Simulation summary

Task: estimate the PBE0 result for a neutral Br vacancy in TaCl3Br (space group Immm) (30-atom cell).
Answer: calculated gap between the highest occupied and lowest unoccupied levels 1.855 eV, total magnetic moment per cell 1 μB and largest local spin magnetic moment μ_spin 0.195 μB

Q: What does r2SCAN give for a Sn-for-In substitution (site 3 of 4) in In3AsSb2 (space group P-4m2, no. 115) (1 out of 12)?
A: The calculated gap between the highest occupied and lowest unoccupied levels is 0.000 eV.

Task: estimate the HSE06 result for an Ag-for-Cd substitution (site 1 of 2) in ordered Mg0.5Cd0.25Zn0.25O (space group Pm, no. 6) (1 out of 4).
Answer: calculated gap between the highest occupied and lowest unoccupied levels 1.106 eV, total magnetic moment per cell 1 μB and largest local spin magnetic moment μ_spin 0.403 μB

Task: estimate the WC result for TlHg2AgS4 (space group I-42m, no. 121).
Answer: calculated gap between the highest occupied and lowest unoccupied levels 0.000 eV

Task: estimate the rev-vdW-DF2 result for a P-for-Cu substitution in stannite SnCdCu2Se4 (12.5% P substitution).
Answer: calculated gap between the highest occupied and lowest unoccupied levels 0.060 eV

Q: What does HSE06 give for a Bi-for-As substitution (8-fold site) in TaAs2 (space group C2/m, no. 12) (1 out of 32)?
A: The calculated gap between the highest occupied and lowest unoccupied levels is 0.102 eV.

Task: estimate the HSE06 result for Ga6PSb5 (space group P3m1).
Answer: calculated gap between the highest occupied and lowest unoccupied levels 0.076 eV

Q: What does RS-DDH give for a Nb-for-Zr substitution (next to 4 S and 2 Se) in ZrSSe (space group Pm, no. 6) (1 out of 8)?
A: The calculated gap between the highest occupied and lowest unoccupied levels is 0.000 eV.

Q: What does DD-RSH-CAM give for a P-for-S substitution in ScKS2 (space group R-3m, no. 166) (1 out of 14)?
A: The calculated gap between the highest occupied and lowest unoccupied levels is 1.452 eV, the total magnetic moment per cell is 1 μB and the largest local spin magnetic moment μ_spin is 0.513 μB.

Task: estimate the HSE06 result for a Ti-for-Sc substitution (site 1 of 2) in Sc2S3 (space group Fddd, no. 70) (1 out of 16).
Answer: calculated gap between the highest occupied and lowest unoccupied levels 1.382 eV, total magnetic moment per cell 1 μB and largest local spin magnetic moment μ_spin 0.827 μB

Task: estimate the HSE06 result for a Sn-for-Ge substitution in PdZrGe (space group Pnma, no. 62) (1 out of 8).
Answer: calculated gap between the highest occupied and lowest unoccupied levels 0.000 eV

Q: What does PBEsol give for SnPdS (space group P213, no. 198)?
A: The calculated gap between the highest occupied and lowest unoccupied levels is 0.060 eV.

Q: What does PBEsol give for S substituting for O in EuMoO4 (space group C2/c) (1 in 16)?
A: The calculated gap between the highest occupied and lowest unoccupied levels is 0.049 eV.

Q: What does HSE06 give for NiSr4O6 (space group R-3c, no. 167)?
A: The calculated gap between the highest occupied and lowest unoccupied levels is 2.904 eV.

Q: What does HSE06 give for a Sn-for-Sb substitution in ordered In0.75Al0.25P0.5Sb0.5 (space group Cmm2, no. 35) (1 out of 8) (remark: doubtful: the cell isn't fully relaxed)?
A: The calculated gap between the highest occupied and lowest unoccupied levels is 0.000 eV.

Q: What does PBEsol give for a Sn-for-Ge substitution (site 1 of 2) in SrGe2 (space group R-3m, no. 166) (1 out of 16)?
A: The calculated gap between the highest occupied and lowest unoccupied levels is 0.000 eV.

Task: estimate the HISS result for Sn3Ge11Si2 (space group P3m1).
Answer: calculated gap between the highest occupied and lowest unoccupied levels 0.069 eV

Task: estimate the HSE06 result for a neutral As interstitial in In4PAsSb2 (space group I-42m) (32-atom cell).
Answer: calculated gap between the highest occupied and lowest unoccupied levels 0.000 eV

Task: estimate the r²SCAN0 result for a N-for-O substitution (4-fold site) in ScLiSi2O6 (space group C2/c, no. 15) (1 out of 24).
Answer: calculated gap between the highest occupied and lowest unoccupied levels 4.337 eV, total magnetic moment per cell 1 μB and largest local spin magnetic moment μ_spin 0.620 μB

Q: What does rev-vdW-DF2 give for a Pb-for-Au substitution in ordered K1.5Na0.5AuSb (space group Pm, no. 6) (1 out of 8)?
A: The calculated gap between the highest occupied and lowest unoccupied levels is 0.000 eV.

Task: estimate the WC result for stannite SnCdCu2S4 (remark: doubtful: the k-points may have missed a band edge, or a crossing of bands).
Answer: calculated gap between the highest occupied and lowest unoccupied levels 0.022 eV

Task: estimate the HSE06 result for a neutral vacant Bi site in half-Heusler BiPdY (cell size N_atoms = 24).
Answer: calculated gap between the highest occupied and lowest unoccupied levels 0.000 eV

Task: estimate the N12 result for a neutral Sb interstitial in CdSnAsSb (space group I212121) (32-atom cell).
Answer: calculated gap between the highest occupied and lowest unoccupied levels 0.000 eV

Task: estimate the LDA result for BiAuSr (space group P63mc, no. 186).
Answer: calculated gap between the highest occupied and lowest unoccupied levels 0.000 eV